DFT results

[PBEsol] CuAuY2Ge2 [P3m1] (remark: doubtful): bulk resistivity at room temperature = 57 micro-ohm cm
[r2SCAN] Sn4AuPt [P4/mmm]: bulk resistivity at room temperature = 22 micro-ohm cm
[PBEsol] face-centered cubic Pt, +3% strain along [111], no Poisson relaxation: bulk resistivity at room temperature = 9 micro-ohm cm; vs expt.: unstrained Pt (face-centered cubic, Fm-3m): resistivity 10.6 μΩ cm
[r2SCAN] ordered Hf0.25Ti0.75N [Pmm2]: bulk resistivity at room temperature = 26 micro-ohm cm
[PBEsol] W3V [Immm], at the lattice parameters of TaW3: bulk resistivity at room temperature = 5 micro-ohm cm
[r2SCAN] AlTa2TiC2 [P6_3/mmc]: bulk resistivity at room temperature = 20 micro-ohm cm
[PBEsol] ZrAg [P-3m1]: bulk resistivity at room temperature = 50 micro-ohm cm
[r2SCAN] GaZnHfSc [P4mm]: bulk resistivity at room temperature = 35 micro-ohm cm
[PBEsol] In3ZnBa2 [Cm], at the lattice parameters of Ba2MgIn3: bulk resistivity at room temperature = 81 micro-ohm cm
[r2SCAN] TiHfC [Pmn2_1]: bulk resistivity at room temperature = 32 micro-ohm cm
[r2SCAN] ZrHf3B2S2 [P3m1]: bulk resistivity at room temperature = 25 micro-ohm cm
[PBEsol] AgSrBa [I4mm]: bulk resistivity at room temperature = 39 micro-ohm cm